First-principles data

crystal	case	functional	remark	result
H-covered GaN(0001)-2×2 with N adatoms	neutral Mg atom on Ga's site, 1.05 nm² cell	r2SCAN+rVV10	this method missed its lab check; includes a rearrangement of the surface; other bonds change too; the polar slab has an unscreened field	segregation energy from the fifth atomic layer to the top atomic layer (a covered site) (negative if favourable) -0.37 eV
H-covered AlN(0001)-2×2 with N adatoms	neutral Ga atom on Al's site, cell area 1.00 nm²	rev-vdW-DF2//r2SCAN+rVV10	r2SCAN+rVV10 missed its lab check	segregation energy from the fifth atomic layer to the top atomic layer (a covered site) (negative if favourable) -0.39 eV; segregation energy from the fifth atomic layer to the top atomic layer (a site that bears an adatom) (negative if favourable) -0.21 eV; segregation energy from the fifth atomic layer to the third atomic layer (negative if favourable) -0.24 eV
H-covered AlN(0001)-2×2 with N adatoms	neutral In atom on Al's site, 1.00 nm² cell	rev-vdW-DF2//r2SCAN+rVV10	r2SCAN+rVV10 missed its lab check	segregation energy from the fifth atomic layer to the top atomic layer (a covered site) (negative if favourable) -0.68 eV; segregation energy from the fifth atomic layer to the top atomic layer (a site that bears an adatom) (negative if favourable) -1.00 eV; segregation energy from the fifth atomic layer to the third atomic layer (negative if favourable) -1.03 eV